Calculated properties

Within DFT (PBEsol), Li6NiPb2 (P-62m, #189) is found to have a density of 5.290 g/cm³, a mean distance to the nearest neighbour of 2.700 Å, a lattice constant a of 7.692 Å, a lattice constant c of 3.154 Å and a mean distance from the Ni site to its 11 nearest neighbours of 2.721 Å.

Nb2As3 (C2/m, #12) was studied in DFT (PBEsol), where its density equals 7.343 g/cm³, its mean distance to the nearest neighbour equals 2.565 Å, its lattice constant a equals 13.69 Å, its lattice constant b equals 3.296 Å, its lattice constant c equals 9.967 Å and its β of the conventional cell equals 124.3 °.

LaPd2Si (R-3m, #166) was studied in DFT (PBEsol), where its density equals 8.052 g/cm³, its mean distance to the nearest neighbour equals 2.660 Å, its lattice constant a equals 4.216 Å, its lattice constant c equals 15.27 Å and its mean distance from the Pd site to its 6 nearest neighbours equals 2.626 Å.

Within DFT (PBEsol), ordered Sc0.6In0.2Ga0.2N (I4mm, #107) is found to have a density of 5.761 g/cm³, a mean distance to the nearest neighbour of 2.167 Å, a lattice constant a of 3.168 Å, a lattice constant c of 22.37 Å and a mean distance from the Ga site to its 6 nearest neighbours of 2.200 Å.

Within PBE+D3(BJ), Ta2O5 (Cmcm, #63) is found to have a density of 7.387 g/cm³, a mean distance to the nearest neighbour of 1.902 Å, a lattice constant a of 3.829 Å, a lattice constant b of 10.08 Å, a lattice constant c of 10.30 Å and a mean distance from the Ta site to its 5 nearest neighbours of 1.970 Å. Experiment gives Ta2O5 (α, orthorhombic (low)) a density of 8.3 g/cm³.

Pb2Hg3S4Se (Imm2, #44) was studied in DFT (PBEsol), where its density equals 6.878 g/cm³, its mean distance to the nearest neighbour equals 2.648 Å, its lattice constant a equals 4.283 Å, its lattice constant b equals 4.329 Å, its lattice constant c equals 31.86 Å and its mean distance from the Hg site to its 4 nearest neighbours equals 2.581 Å.

Within DFT (PBEsol), A15 Mo3Ir ((001) in-plane biaxial strain of +2.4%) is found to have a density of 12.80 g/cm³, a mean distance to the nearest neighbour of 2.552 Å, a shortest distance from Mo to its first shell of neighbours of 2.433 Å, a longest distance from Mo to its first shell of neighbours of 3.082 Å and a strain normal to the (001) plane of -1.516 %.

ordered PdIn1.5Al0.5 (Cmmm, #65) was studied in DFT (PBEsol), where its density equals 7.951 g/cm³, its mean distance to the nearest neighbour equals 2.643 Å, its lattice constant a equals 8.823 Å, its lattice constant b equals 12.49 Å, its lattice constant c equals 4.430 Å and its mean distance from the Pd site to its 8 nearest neighbours equals 2.708 Å.

Within DFT (r2SCAN), B3 AlAs ((110) in-plane biaxial strain of -0.8%) is found to have a density of 3.743 g/cm³, a mean distance to the nearest neighbour of 2.445 Å, a shortest distance from Al to its first shell of neighbours of 2.445 Å, a longest distance from Al to its first shell of neighbours of 2.453 Å and a strain normal to the (110) plane of 0.481 %. Measurements on unstrained AlAs (zincblende, F-43m) find a density of 3.76 g/cm³ (calculated from lattice parameter).

Within DFT (PBEsol), rock salt LuS ((110) in-plane biaxial strain of -2%) is found to have a density of 9.403 g/cm³, a mean distance to the nearest neighbour of 2.601 Å, a shortest distance from S to its first shell of neighbours of 2.601 Å, a longest distance from S to its first shell of neighbours of 2.652 Å and a strain normal to the (110) plane of 1.845 %.

Within DFT (PBE), ordered Sc0.5In0.5N (C2/m, #12) is found to have a density of 6.342 g/cm³, a mean distance to the nearest neighbour of 2.271 Å, a lattice constant a of 14.26 Å, a lattice constant b of 3.282 Å, a lattice constant c of 6.484 Å and a β of the conventional cell of 103.5 °.

Within DFT (PBE), ZrHfSi2 (Pmmm) is found to have a density of 7.525 g/cm³, a mean distance to the nearest neighbour of 2.733 Å, a lattice constant a of 3.819 Å, a lattice constant b of 3.912 Å, a lattice constant c of 4.813 Å and a mean distance from the Hf site to its 12 nearest neighbours of 2.969 Å.